| Crystal | Theory | Remark | Thermochemical threshold energy at 0 K [eV] |
|---|---|---|---|
| ionizing collision of an electron with a free CrO2Cl molecule producing CrOCl + O⁺ + 2e | B2GP-PLYP-D3(BJ)//ωB97X-D3(BJ) | not checked against measurements; the double hybrid and the other functionals disagree; spin-contaminated | 17.34 |
| gas-phase dissociative ionization e⁻ + TiCp(NH2)3 → Ti(NH2)3 + Cp⁺ + 2 e⁻ | ωB97M-V//ωB97X-D3(BJ) | not checked against measurements | 11.47 |